interstitial H near the interface of SiO2 on 4H-SiC(1-100), 2.0 Å into the 4H-SiC from interface 1, bonded to 1 C + 1 Si at charge +1, bonded to 1 C at charge -1 by HSE (remark: one site in one model; shallow levels aren't counted) => stable charge state in the p-type limit (EF at the top of the 4H-SiC valence band) 1 e, equilibrium defect charge with EF aligned to the bottom of the conduction band of 4H-SiC -1 e